Within r2SCAN+rVV10//rev-vdW-DF2, N atom adsorbed on Ru(0001) at a C$_2$H$_5$ precoverage of 4.9 nm⁻² (slab area 1.02 × 10⁻¹⁴ cm² per cell) (remark: the same calculation in rev-vdW-DF2 missed its lab check on clean surfaces; the layer has a lower arrangement that the search missed; the search may have missed a lower arrangement of the layer) is found to have a formation energy relative to NH$_3$(g) and H$_2$(g) of -0.30 eV and a shift in adsorption energy vs. the clean surface (positive if weaker) of 0.08 eV.
Within r2SCAN+rVV10//rev-vdW-DF2, SiICH$_3$ on the Mo/Si-terminated (110) surface of tetragonal MoSi$_2$ (remark: the same calculation in rev-vdW-DF2 missed its lab check; some starts fell apart, so it may be short-lived) is found to have a ΔE$_{form}$ (ref. CH$_4$(g), SiH$_4$(g), HI(g), H$_2$(g)) of -1.78 eV.